First-principles data

Co-Ni-Au-Ga compound CoNi$_2$Au$_6$Ga$_6$ (#146) by BEEF-vdW (remark: doubtful: it includes the strain energy of another functional's geometry) -> formation energy referenced to the P3m1 phases of CoAu$_2$Ga$_2$ and NiAu$_2$Ga$_2$ 4.856 meV per atom